Computed values

Within rev-vdW-DF2, H2(ads) on θ-CuAl2(001) (Al-term., 6.8 I/nm² preadsorbed) (in-plane cell area 1.46 nm²) is found to have a H–H bond length in the adsorbate of 0.75 Å.

H2 adsorbed on the silicon-terminated (112) face of tetragonal WSi2 already covered with 9.6 hydrogen atoms per square nanometer (in-plane cell area 1.24 nm²) was studied in rev-vdW-DF2, where its H–H bond length in the adsorbate equals 0.75 Å.